Task: estimate the LAK on r2SCAN geometries result for a Ga atom (bonded to 5 O; to 4 O without the defect; 3.47 Å from the defect) at an O vacancy (charge +2; the missing O was bonded to 2 In, 1 Ga and 1 Zn; nearest metals Ga at 2.1 Å, In at 2.3 Å, Zn at 2.6 Å, In at 3.1 Å and Zn at 3.3 Å) in amorphous In-Ga-Zn oxide (In:Ga:Zn = 1:2:1) (remark: such values missed their lab check; a learned potential made the glass).
Answer: nuclear quadrupole coupling constant C_Q of ⁷¹Ga 14.3 MHz

Q: What does r2SCAN+rVV10 give for the etch step SF6(g) → 3 F (each on 1 Ta) + SF3 (near the surface, with no covalent bond to it), where the SF3 is held as a cation (SF6 breaking its S-F bond) on bare θ-TaN(0001), ending in Ta (0.89 nm² cell) (remark: the surface is metastable, as it has a lower form)?
A: The QTAIM charge of the reacting Ta atom in the transition state is 0.94 e, the QTAIM charge of the reacting S atom in the transition state is 3.72 e and the QTAIM charge of the reacting F atom in the transition state is -0.64 e.

Task: estimate the harmonic transition-state theory on RPBE//rev-vdW-DF2 result for the reaction MoHCp(CO)3* → MoHCp(CO)2* + CO* on Mo(110) precovered with 9.1 CO per nm² (1.75 nm² cell) (remark: the saddle has no imaginary mode on a rigid slab; may be too fast, as any rise to the separated fragments isn't counted).
Answer: log10 of the forward rate constant in s⁻¹ at 200 °C 10.8, log10 of the forward rate constant in s⁻¹ at 300 °C 11.2 and log10 of the forward rate constant in s⁻¹ at 400 °C 11.4

Task: estimate the rev-vdW-DF2 result for an ordered monolayer of the thiol C6HF5S (R-SH → RS* + ½ H2, R = pentafluorophenyl) on adsorbate-free Al(111) surface (2.9 molecules per nm², 1 per cell) (remark: this kind of calculation missed its lab check; such changes were mostly too negative; a thicker slab binds a little more weakly).
Answer: work function shift ΔΦ on coating 0.63 eV